{"compound": "zirconium(IV) telluride", "space_group": "P-3m1", "system": "under biaxial strain of +1% in the (0001) plane", "method": "TPSS", "density of states within about 0.2 eV of the Fermi level [states/eV per atom]": 0.310, "mean Fermi velocity [10⁵ m/s]": 5.189}
{"compound": "lead germanide (Pb3Ge5)", "space_group": "Pm", "system": "with the lattice vectors of Sn3Ge5", "method": "PBEsol", "density of states within about 0.2 eV of the Fermi level [states/eV per atom]": 0.439}